Calculated properties

cesium iridium silicide (CsIr2Si2) (Fddd) was studied in DFT (r2SCAN), where its density ρ equals 8.94 g/cm³, its cohesive energy (E_coh) equals 5.26 eV/atom and its Fermi-level density of states equals 0.506 per eV per atom.

BaScSn (P4/nmm) was studied in DFT (PBE), where its calculated band-gap energy equals 0.00 eV.